DFT results

HSE06 gives L12 TaCo₃ (space group Pm3̄m) an electronic DOS in a window of about ±0.4 eV centered on the Fermi energy of 0.387 states/eV per atom. SCAN+rVV10 predicts that alpha-AuO₂F₆ (pressurized to 3 GPa) has a magnetic moment of 0.11 μ_B/atom. r2SCAN predicts that Hf₃Ge (space group Pm3̄m) has an electronic DOS in a window of about ±0.2 eV centered on the Fermi energy of 0.714 states/eV per atom, a mean carrier speed at the Fermi energy of 4.097 10⁵ m/s, a free-carrier plasma energy averaged over all directions of 4.260 eV and a product of resistivity and electron mean free path, averaged over directions of 13.93 10⁻¹⁶ Ω m². PBEsol predicts that Na₂Ca₂AsP (space group P4̄m2) (remark: doubtful) has an electron band mass of 0.35 m_e. HSE06 gives PdAuCoSn₂ (space group P3m1) a volume per atom of 17.9 Å^3/atom. PBEsol gives AlBP₂ (space group Pmn2₁) (+2.25% axial strain in the [100] direction) a theoretical Eg (direct) of 0.490 eV. PBEsol gives Cu3Sc3SeS5 (space group P31m) (on the lattice of Cu3Al3SeS5) (remark: without LO-TO splitting) a highest Γ-point phonon frequency of 443 cm^-1. r2SCAN predicts that CaPb₂SnTe₄ (space group P4/mmm) has a theoretical Eg (direct) of 1.060 eV. optPBE-vdW gives ScRuNiIn (space group F-43m) an electronic DOS in a window of about ±0.2 eV centered on the Fermi energy of 0.386 states/eV per atom, a mean carrier speed at the Fermi energy of 3.590 10⁵ m/s, a Voigt–Reuss–Hill shear modulus of 54.53 GPa, an E_VRH of 144.3 GPa, an elastic modulus C11 of 185.5 GPa and an elastic modulus C12 of 111.2 GPa. r2SCAN predicts that Ba₃CaTa₂O₉ (space group P3̄m1) has a volume per atom of 14.7 Å^3/atom. GFN1-xTB (tight binding) gives Nb₄S₃Se₅ (space group P3m1) (remark: without LO-TO splitting) a highest Γ-point phonon frequency of 326 cm^-1. PBEsol gives SrPbSeO₆ (space group P312) (keeping the SrPbTeO₆ lattice) (remark: doubtful) a total (electronic + ionic) dielectric constant of 14.8.